Simulation summary

| Compound | Symmetry | Case | Theory | Electron-phonon coupling λ |
|---|---|---|---|---|
| PdAu7 | Fm-3m | - | linear response in r2SCAN | 0.16 |
| BaIn5 | P6/mmm | - | linear response in r2SCAN | 1.12 |
| Ca8Mg | I4/mmm | - | linear response in r2SCAN | 0.16 |
| Zr2TiC3 | Immm | spin-orbit: if heavy | linear response in r2SCAN | 0.25 |
| MgZr2Ga2 | P4/mbm | - | linear response in r2SCAN | 0.27 |
| Mo3Si4 | I4/mmm | - | linear response in r2SCAN | 0.19 |
| Ru2VGa | Fm-3m | - | linear response in r2SCAN | 0.10 |
| Ti2TaAlC2 | P63/mmc | - | linear response in r2SCAN | 0.25 |
| Sm4RhIn | F-43m | - | linear response in PBEsol | 0.46 |
| Mo3B2 | P4/mbm | - | linear response in r2SCAN | 0.68 |
| ScNiCu | Cmcm | - | linear response in r2SCAN | 0.33 |
| Sr4GaSi3 | Pmm2 | - | linear response in r2SCAN | 0.19 |
| CaPd3Si2 | C2/m | - | linear response in r2SCAN | 0.34 |
| Al5Si | Cmmm | - | linear response in r2SCAN | 0.63 |
| HfP | Fm-3m | - | linear response in r2SCAN | 0.82 |
| Sm4IrTl | F-43m | - | linear response in r2SCAN | 0.55 |
| D023 ZrAl3 | I4/mmm | - | linear response in r2SCAN | 0.18 |
| Ti3B4 | Immm | - | linear response in r2SCAN | 0.22 |
| Ti2GaN | P63/mmc | - | linear response in r2SCAN | 0.29 |
| Ti2GaGe3 | Amm2 | - | linear response in PBEsol | 0.20 |
| Hf4ZrN5 | R3m | - | linear response in r2SCAN | 1.23 |
| C54 TiSi2 | - | spin-orbit: if heavy | linear response in r2SCAN | 0.30 |
| Zr2CN | R-3m | - | linear response in PBEsol | 0.44 |
| Ti3MoAl2 | P-3m1 | - | linear response in r2SCAN | 0.17 |